Formula & System & Method & Remark & Vertical level above valence band of GaN (charge +4 to +3) [eV] & Relaxation energy after the vertical transition (charge +4 to +3) [eV] & Vertical level above valence band of GaN (charge +3 to +4) [eV] & Relaxation energy after the vertical transition (charge +3 to +4) [eV] & Mass-weighted displacement ΔQ between the charge states (+4/+3) [amu^½ Å] \\
\hline
Ga vacancy near the Al2SiO5/GaN(0001) interface & interface 1: Ga-polar GaN(0001) against Al2SiO5, site 6.1 Å into GaN with 4 N neighbours & DFT-HSE06 & one site in one model; the defect moves or rebonds away from this site; not converged with the cell's size; this method missed its lab check & 0.80 & 0.71 & -0.60 & 0.70 & 2.2 \\